Simulation summary

[WC] magnesium lanthanum copper antimonide MgLaCu2Sb2 [P-3m1]: enthalpy of formation = -0.5 eV/atom
[DFT-r2SCAN] Ni5CoPd3Pt [Pmm2]: enthalpy of formation = 0.0 eV/atom
[DFT-PBEsol] Cd3Hg4SSe6 [Cm]: enthalpy of formation = -0.4 eV/atom
[HSE06+D3(BJ)] CH7P7S4 [Pc] (remark: doubtful: it includes the strain energy of another functional's geometry): enthalpy of formation = 0.1 eV/atom
[GAM] Zr-Ni-Pt compound Zr5Ni2Pt [P-4m2]: enthalpy of formation = -0.2 eV/atom
[LAK] lithium chromium sulfide LiCrS2 [C2/m] (remark: doubtful: it includes the strain energy of another functional's geometry): enthalpy of formation = -1.3 eV/atom
[PET-OMat-S (machine-learned potential)] Ba-Au-Sn compound BaAuSn [Pnma]: enthalpy of formation = -0.7 eV/atom
[DFT-PBEsol] V-Ga-Al compound V3Ga3Al2 [Pmmm]: enthalpy of formation = -0.2 eV/atom
[DFT-HSE06] ZrCoNi2Al4 [P4/mmm] (remark: doubtful: it includes the strain energy of another functional's geometry): enthalpy of formation = -0.5 eV/atom
[vdW-DF2] Nb-Pt-In compound Nb4Pt2In5 [P2/m] (remark: doubtful: it includes the strain energy of another functional's geometry): enthalpy of formation = 0.1 eV/atom
[DFT-HSE06] ordered In2.5Al0.5N2As [P3m1] (remark: doubtful: it includes the strain energy of another functional's geometry): enthalpy of formation = 0.0 eV/atom
[SevenNet-0 (machine-learned potential)] LaSiO [C2/m]: enthalpy of formation = -2.1 eV/atom
[DFT-PBEsol] Cd4SnS2Te3 [I4mm]: enthalpy of formation = -0.3 eV/atom
[DFT-r2SCAN] ordered Cd0.25Zn0.75S0.75Se0.25 [Pmm2]: enthalpy of formation = -0.9 eV/atom
[HSE06+D3(BJ)] C4H9P7 [P2_1/m]: enthalpy of formation = 0.2 eV/atom
[PET-OMAD-S (machine-learned potential)] Pt-Ag compound PtAg3 [I4/mmm]: enthalpy of formation = 0.0 eV/atom